{"compound": "α-SiO2 (cristobalite) (101) with 4.9 surface Si-CH3 moieties per nm²", "system": "etch step (*O)3Si(CH3) + HF(g) + H2O(g) → (*O)3SiF + CH4(g) + H2O(g) (HF replacing CH3, with H2O as the proton's relay), cell area 1.63 nm²", "method": "HSE06-D3(BJ)//r2SCAN+rVV10", "remark": "r2SCAN+rVV10 missed its lab check on barriers", "activation barrier (from the adsorbed state) [eV]": 2.18, "transition-state energy (relative to the separated reactants) [eV]": 1.32, "reverse barrier (from the adsorbed products) [eV]": 3.22}
{"compound": "diamond cubic Si", "space_group": "Fd-3m", "system": "interstitial Co atom adjacent to Ga at a substitutional site, charge 0, spin 1, about C3v symmetry, nucleus: Si with 4 Si at 2.35 to 2.36 Å, 4.52 Å from the atom with the most spin, mean of 3 alike", "method": "HSE06", "remark": "the isotropic part lacks core polarization", "isotropic ²⁹Si hyperfine coupling a [MHz]": -3.87, "axial ²⁹Si hyperfine coupling b (A∥ = a + 2b) [MHz]": -0.45}
{"compound": "hydroxylated α-Al2O3(0001) slab bearing 15.3 bridging OH per square nanometer of surface", "system": "band of the umbrella of CH3 bonded to Si (3 modes per cell) at the reacting site before the step O-SiMe3* + ZnEt2 → O-ZnEt* + SiMe3Et (earlier: SiMe3(NMe2) binds at O-H and loses NMe2 as HNMe2), 1.4 nm² surface cell", "method": "PBEsol", "remark": "not checked against measurements; rough, from few k-points", "infrared intensity (per cell, summed over both in-plane directions) [km/mol]": 99}
{"compound": "bare m-HfO2(001) surface", "system": "surface O atom (bonded to 2 Hf; 0.1 Å below the adsorbate-free surface's top heavy atom) beside intact adsorbed RuCp2, adsorbate coverage of 0.95 per nm²", "method": "PBEsol ΔSCF on r2SCAN+rVV10 geometries", "remark": "its lab check passed, but had no case like this; the surface is metastable, as it has a lower form; a bond of the surface opens", "core-level O 1s binding energy (from the vacuum level of the adsorbate-free surface, calibrated to one measured line) [eV]": 535.01, "core-level O 1s binding-energy shift (relative to the substrate's own line) [eV]": -1.18}
{"compound": "amorphous In-Ga-Zn oxide (In:Ga:Zn = 1:2:1)", "system": "O atom (bonded to 2 Ga and 2 Zn; 2.72 Å from the defect) at interstitial H (charge +1; as a hydroxyl; nearest metals Zn at 2.4 Å, Ga at 2.5 Å, In at 2.7 Å, Zn at 2.8 Å and Zn at 2.9 Å)", "method": "LAK on r2SCAN geometries", "remark": "such values missed their lab check; a learned potential made the glass", "quadrupole coupling C_Q of ¹⁷O [MHz]": 2.22}
{"compound": "anatase TiO2", "space_group": "I41/amd", "system": "vanadium-on-Ti substitution, charge 0, spin 1/2, about Cs symmetry, nucleus: V with 6 O at 1.77 to 2.08 Å, part of the defect and with the most spin", "method": "r2SCAN on HSE06 geometries", "remark": "transition-metal guests' couplings missed their lab check; the orbital term is left out, and may be large", "isotropic ⁵¹V hyperfine coupling a [MHz]": -103, "axial ⁵¹V hyperfine coupling b (A∥ = a + 2b) [MHz]": -100}
{"compound": "cubic ZnS", "system": "interstitial H atom adjacent to an Al-on-Zn substitution, charge state 0, C_3v symmetry", "method": "HSE06 at r2SCAN's lattice", "bond length Al-H (at the defect, 64-site cell, one k-point) [Å]": 1.639}
{"compound": "clean (0001) surface of ruthenium", "system": "band of the C-H stretch of CH2 bonded to three Ru (the higher in wavenumber of 2 such; one mode per cell) at the reacting site after the step Me* → CH2* + H* (earlier: Me is adsorbed alone), 1.0 nm² surface cell", "method": "r2SCAN+rVV10", "remark": "such values missed their lab check in r2SCAN+rVV10; the product may have lower forms", "harmonic wavenumber [cm-1]": 3037, "anharmonic wavenumber (Morse estimate) [cm-1]": 2901, "harmonic wavenumber with D in place of H [cm-1]": 2230}
{"compound": "a-InGaZnO (In:Ga:Zn = 1:4:1)", "system": "Ga atom (bonded to 4 O at 1.82 to 1.94 Å), quenched sample no. 8, free of defects", "method": "LAK on r2SCAN geometries", "remark": "such values missed their lab check; a learned potential made the glass", "quadrupole coupling C_Q of ⁷¹Ga [MHz]": 21.4}
{"compound": "a-Ga-Zn-O (cation ratio Ga:Zn = 5:1)", "system": "O atom (bonded to 2 Ga and 1 Zn; 3.75 Å from the defect) at an O vacancy (charge 0; the missing O was bonded to 3 Ga; nearest metals Ga at 1.5 Å, Ga at 1.8 Å, Ga at 2.4 Å, Zn at 3.2 Å and Ga at 3.5 Å)", "method": "HSE06 on r2SCAN geometries", "remark": "such values missed their lab check; a learned potential made the glass", "quadrupole coupling C_Q of ¹⁷O [MHz]": 6.55}
{"compound": "1T-HfS2", "space_group": "P-3m1", "system": "Te on S's site", "method": "r2SCAN+rVV10", "distance from the Te atom to its nearest neighbour, Hf (charge +1) [Å]": 2.91, "displacement of the Te atom from the lattice site (charge +1) [Å]": 0.38, "distance from the Te atom to its nearest neighbour, Hf (charge 0) [Å]": 2.84, "displacement of the Te atom from the lattice site (charge 0) [Å]": 0.35}
{"compound": "Ta-terminated (0001) face of θ-TaN", "system": "ordered monolayer of the amine C8H19N (R-NH2 → RNH2*, R = octyl)", "method": "rev-vdW-DF2", "remark": "this kind of calculation missed its lab check", "packing density with the lowest energy per molecule (out of 3.84, 4.48 and 5.38) [molecules/nm²]": 3.84}
{"compound": "free-standing (001) slab of antipolar orthorhombic (Pbca) HfO2 with 6 cation layers", "system": "orientation indexed to a 10.0 × 5.2 × 5.0 Å cell, clean slab, 1 substitutional Si at Hf sites in each 52 Å² lateral cell, dopants in the middle of the slab", "method": "LDA on r2SCAN+rVV10 geometries", "remark": "not checked against measurements", "solution energy (taking up α-cristobalite and giving off monoclinic HfO2) [eV per Si]": 2.043, "magnitude of the change on doping in the vacuum-level step [eV]": 0.09}
{"compound": "cubic Y2O3", "space_group": "Ia-3", "system": "N-on-O substitution adjacent to an Al-on-Y substitution, charge +3, C1 symmetry, local vibrational mode: the 5th highest of 6", "method": "r2SCAN", "share of the mode's kinetic energy (on the defect's N)": 0.39, "share of the mode's kinetic energy (on an O 1.48 Å from the defect's N)": 0.20, "share of the mode's kinetic energy (on an O 1.77 Å from the defect's Al)": 0.13, "share of the mode's kinetic energy (on the defect's Al)": 0.09, "share of the mode's kinetic energy (on an O 1.78 Å from the defect's Al)": 0.04, "share of the mode's kinetic energy (on an O 1.76 Å from the defect's Al)": 0.04}
{"compound": "bixbyite In2O3", "space_group": "Ia-3", "system": "Zn-on-In substitution adjacent to a Ga-on-In substitution, charge 0, spin 1/2, on the In site with 6 O at a mean 2.18 Å and the In site with 6 O at a mean 2.19 Å, about C1 symmetry, nucleus: Ga with 6 O at 1.97 to 2.12 Å, part of the defect, 2.12 Å from the atom with the most spin", "method": "PBEsol on HSE06 geometries", "remark": "a lower, rearranged state exists", "quadrupole coupling eQVzz/h of ⁶⁹Ga [MHz]": 14.0, "net spin on the atom (in its Voronoi cell) [electrons]": -0.006}
{"compound": "MgZnO2 (Pmc21) with 6.25% of the Zn sites occupied by Sb (1.3×10²¹ cm⁻³)", "system": "ordered alloy, neutral dopants (periodic supercell), pristine r2SCAN lattice, site symmetry C_s, spin-orbit coupling excluded", "method": "r2SCAN", "remark": "not checked against measurements; another form is close in energy, and other methods may prefer it", "Fermi level above the conduction band edge (undoped host with as many electrons in rigid bands) [eV]": 1.096, "density of states at the Fermi level (undoped host with as many electrons in rigid bands) [per eV per cm³]": 2.3e+21}